Calculated properties

La6RhCo2 (space group P-31m, #162) by DFT-PBEsol => formation enthalpy -0.18 eV atom⁻¹